Within PBEsol, TiCo$_3$CuAl intermetallic (Amm2) is found to have a magnetization M of 0.23 Bohr magnetons per atom.